Calculated properties

RPBE gives the (110) surface of chalcopyrite GeSb2Zn (remark: relaxed again to a volume 9% larger than its try's) a H adsorption energy (RPBE) of 0.05 eV, an E_ads of OH (RPBE) of 0.06 eV and a RPBE adsorption energy of H relative to that of OH of -0.01 eV.

r2SCAN+rVV10 predicts that O10Pr3Re2 (C2/m) has an electron effective mass of 4.33 mₑ.

r2SCAN meta-GGA predicts that Al6Cu3Fe (P3m1) has a mean atomic volume of 14.3 A^3/atom.

r2SCAN meta-GGA gives Heusler InLuPd2 (Fm-3m) a ΔH_f of -0.89 eV atom⁻¹.